CaCN2 [Pnma] by r²SCAN -> principal component of the electric field gradient at the calcium site -1.11 ×10²¹ V/m², EFG asymmetry parameter η at the Ca site 0.98, magnitude of the Ca quadrupole coupling constant 1.09 MHz, maximum calcium nuclear quadrupole resonance (NQR) frequency 0.210 MHz, principal component of the electric field gradient at the carbon site -4.23 ×10²¹ V/m², EFG asymmetry parameter η at the C site 0.01
GaIn3La2 [Pmm2] by r²SCAN -> principal component of the electric field gradient at the gallium site -1.48 ×10²¹ V/m², EFG asymmetry parameter η at the Ga site 0.63, magnitude of the Ga quadrupole coupling constant 6.11 MHz, maximum gallium nuclear quadrupole resonance (NQR) frequency 3.25 MHz
ZnBaGeO4 [P63] by r²SCAN -> principal component of the electric field gradient at the zinc site 3.01 ×10²¹ V/m², EFG asymmetry parameter η at the Zn site 0.40, magnitude of the Zn quadrupole coupling constant 8.88 MHz, maximum zinc nuclear quadrupole resonance (NQR) frequency 2.59 MHz, principal component of the electric field gradient at the germanium site -1.87 ×10²¹ V/m², EFG asymmetry parameter η at the Ge site 0.43
Co2Rb3Cl8 [R-3m] by r2SCAN+U+rVV10 -> principal component of the electric field gradient at the cobalt site -7.77 ×10²¹ V/m², EFG asymmetry parameter η at the Co site 0.18, magnitude of the Co quadrupole coupling constant 78.9 MHz, maximum cobalt nuclear quadrupole resonance (NQR) frequency 16.9 MHz
Laves phase Bi2K by r2SCAN+rVV10 -> principal component of the electric field gradient at the potassium site 0.00 ×10²¹ V/m², principal component of the electric field gradient at the bismuth site 48.0 ×10²¹ V/m², EFG asymmetry parameter η at the Bi site 0.00, magnitude of the Bi quadrupole coupling constant 490 MHz, maximum bismuth nuclear quadrupole resonance (NQR) frequency 81.7 MHz
langasite-type NbAl3Ca3Si2O14 by r²SCAN -> principal component of the electric field gradient at the calcium site -1.62 ×10²¹ V/m², EFG asymmetry parameter η at the Ca site 0.52, magnitude of the Ca quadrupole coupling constant 1.59 MHz, maximum calcium nuclear quadrupole resonance (NQR) frequency 0.332 MHz, principal component of the electric field gradient at the aluminum site -1.88 ×10²¹ V/m², EFG asymmetry parameter η at the Al site 0.03
BaCaBiH [P4/nmm] by r2SCAN+rVV10 -> principal component of the electric field gradient at the hydrogen site -0.126 ×10²¹ V/m², EFG asymmetry parameter η at the H site 0.00, magnitude of the H quadrupole coupling constant 0.0087 MHz, maximum hydrogen nuclear quadrupole resonance (NQR) frequency 0.0065 MHz
In3ZnLa2 [Pmm2] by r²SCAN -> principal component of the electric field gradient at the zinc site 4.54 ×10²¹ V/m², EFG asymmetry parameter η at the Zn site 0.11, magnitude of the Zn quadrupole coupling constant 13.4 MHz, maximum zinc nuclear quadrupole resonance (NQR) frequency 4.01 MHz